PBEsol+D3(BJ) run on Sn2SiGe3 (Cm), (010) surface, 4.2 Å film, hydrogen-capped finished: VBM depth below vacuum = 4.89 eV
HSE06@PBE run on orthorhombic Zn3S2Se(100) surface (Imm2), d_slab = 5.7 Å finished: VBM depth below vacuum = 6.59 eV
HSE06@PBE run on tetragonal SiO2(100) surface (I41/amd), d_slab = 7.0 Å finished: VBM depth below vacuum = 8.51 eV [expt.: SiO2 (amorphous): ionisation energy = 9.4 eV]
PBEsol+D3(BJ) run on monoclinic Be3MgO4(010) surface (Cm), d_slab = 5.7 Å finished: VBM depth below vacuum = 6.15 eV
LDA run on MgZnO2 (Cm), (010) surface, 4.9 Å film finished: VBM depth below vacuum = 5.88 eV
HSE06@PBE run on H2Al2SO3, neutral Al vacancy (V_Al) (4-fold site) in a sheet, periodic cell with 32 atoms finished: VBM depth below vacuum = 6.81 eV
LDA run on ScSnSbTe4, two-dimensional crystal (remark: doubtful) finished: VBM depth below vacuum = 4.51 eV
PBE run on rhombohedral SnCdS3(11-20) surface (R-3), d_slab = 6.6 Å finished: VBM depth below vacuum = 6.31 eV